* reaction Ru(hfac)* + O* → Ru(CF3C(O)CC(CF3)O)* + OH* on Ru(0001), hfac: hexafluoroacetylacetonate: r2SCAN+rVV10//rev-vdW-DF2 (remark: this method puts whole depositions too far uphill) Δ_rE for separately adsorbed species 0.63 eV
* dehydrated amorphous SiO₂ surface exposing strained silicon atoms and bearing 1.4 free OH groups per square nanometer, C atom (bonded to H and 2 N; C-N 1.33 Å) of intact adsorbed 1,2,4-triazole, 0.69 nm⁻² coverage: PBEsol ΔSCF on r2SCAN+rVV10 geometries (remark: its lab check passed, but had no case like this; one small patch, and a learned potential made the glass; the surface is metastable, as it has a lower form; less sure, as electrons probably drifted into a level that the hole pulls down) C 1s XPS binding energy referred to the vacuum level of the surface before adsorption and calibrated to a single measured peak 294.21 eV
* a free-standing (001) film of 4 cation layers cut from tetragonal (P42/nmc) Hf0.5Zr0.5O2, indexed on a 3.6 × 3.6 × 5.2 Å cell, Hf and Zr in alternate planes, in-plane lattice relaxed, with areas as cut, bare: r2SCAN on r2SCAN+rVV10 geometries (remark: not checked against measurements; the film left that phase as it relaxed, and what it became depends on the search) surface excess energy per unit area relative to the parent crystal, averaged over both sides 0.925 J m⁻², energy above the bulk monoclinic (P21/c) polymorph 483.8 meV per cation, abs. face-to-face vacuum-level offset 0.00 eV
* amorphous HfO₂ with 6.7×10¹⁴ OH/cm², reaction O-H* + HfCp(NMe2)3 → O-Hf(C5H5)(NMe2)2* + HNMe2 (HfCp(NMe2)3 = (cyclopentadienyl)tris(dimethylamido)hafnium) at a full inhibitor layer of pyrrole (bound by pyrrole + OH* → C4H4N* + H2O; 3.3 per nm²), less one molecule per cell,, 1.19 nm² of surface per supercell: ωB97M-V//r2SCAN+rVV10 (remark: not checked against measurements; one patch of a glass that a learned potential made; the separated products may be too high) reaction energy to the fully separated products, referenced to the separated reactants -1.32 eV
* titanium (Ti) in P6₃/mmc, no. 194, C hopping between interstitial positions, fastest diffusion direction, in the (001) plane, p(CH₄) = p(H₂) = 1 bar, assuming a dilute solution and no compound formation: RPBE + harmonic transition-state theory on rescaled r2SCAN geometries and vibrations (remark: the same calculation in r2SCAN missed its lab check on diffusivities; beyond the dilute limit, so only a formal value) base-10 logarithm of the permeability in atoms per meter per second at 100 °C 11.6, base-10 logarithm of the permeability in atoms per meter per second at 400 °C 18.9, base-10 logarithm of the permeability in atoms per meter per second at 800 °C 22.5
* gas-phase electron–MoSF₄ collision process yielding the MoF₄⁺ fragment ion, a neutral S atom and 2 free electrons: CCSD(T)//ωB97X-D3(BJ) (remark: not checked against measurements; some of this molecule's thresholds have a large triples correction) E_th (thermochemical, 0 K) 13.40 eV
* C substituting for Si at the coincidence interface of tetragonal MoSi2(110) with β-Si3N4(0001), solute occupying an Si site 2.1 Å from the interface plane, one per 0.53 nm², surface cells matched 3:1, rotated by 29.9°, Si₃N₄ strained 3.1% and 2.8%: r2SCAN (remark: not checked against measurements; an idealized interface, with no sites tried inside the Si3N4; the solute relaxes over 1 Å off that site) impurity segregation energy with respect to a substitutional lattice site in bulk MoSi₂ (negative if bound) -1.18 eV
* tellurium-doped Hf₀.₅Zr₀.₅O₂, monoclinic P21/c polymorph, 3.12% cation-site doping, σ = 0, single SQS configuration, Zr₁₆Hf₁₅TeO₆₄: LDA (remark: not checked against measurements) shortest pseudocubic lattice parameter 5.079 Å, intermediate pseudo-cubic cell parameter 5.164 Å, longest pseudocubic lattice constant 5.246 Å
* an isolated pair of neutral K and Hg atoms, lowest electronic state found, classical scattering by the repulsive part of the potential, Hg striking K at rest, by laboratory energy: scalar-relativistic r2SCAN (remark: not checked against measurements) nuclear stopping cross-section ε_n at an incident energy of 613 eV 780 eV Å², nuclear stopping cross-section ε_n at an incident energy of 1839 eV 1420 eV Å², nuclear stopping cross-section ε_n at an incident energy of 6130 eV 2590 eV Å², nuclear stopping cross-section ε_n at an incident energy of 18391 eV 4040 eV Å²
* clean TiN(100) surface, reaction WCl5 → WCl4* + Cl* at a full inhibitor layer of acetic acid (bound by AcOH → C2H3O2* + ½ H2; 5.6 per nm²), 1.78 nm² surface unit cell, gas-phase pressure of 10 Pa: transition-state theory on r2SCAN+rVV10 (remark: not checked against measurements; a higher saddle may lie on the way; each molecule is taken to wait as the bound ion; the adsorbed precursor is ionized, so this holds only at about one per cell; with estimated vibrations) log10 of the forward prefactor in s⁻¹ at 400 °C, with the adsorbed state as the initial state 10.6, log10(k/s⁻¹) from the adsorbed state at 400 °C -10.7
* gaseous Rh(C2H4)2, name: bis(ethylene)rhodium: r2SCAN-D4//ωB97X-D3(BJ) (remark: not checked against measurements) vertical IE 7.02 eV, vertical EA 1.08 eV, electron affinity (adiabatic) 1.16 eV, vertical electron detachment energy of the anion 1.26 eV
* [VOF₂(HF)(H₂O)₂]⁺ dissolved in water, singlet state, distorted octahedral geometry: ωB97M-V/SMD//B3LYP-D4 with no outer waters highest occupied molecular orbital (HOMO) energy -13.140 eV, E(LUMO) (may correspond to a diffuse state) -2.193 eV, Gibbs energy of solvation in a continuum solvent -386.9 kJ mol⁻¹, dipole moment in the center-of-mass frame 14.00 D